DFT results

Crystal	Symmetry	System	Theory	Remark	net spin within the atom's Voronoi cell [electrons]	s-orbital spin population in the atom's PAW sphere [electrons]	p-orbital spin population in the atom's PAW sphere [electrons]	d-projected spin magnetization within the atom's PAW sphere [electrons]
diamond cubic Si	Fd-3m	Au on Si's site, charge +1, spin 1, about Cs symmetry, nucleus: Si with 4 Si at 2.34 to 2.37 Å, 3.92 Å from the atom with the most spin	HSE06 hybrid DFT	the ground state is unsure	0.028	0.001	0.011	0.001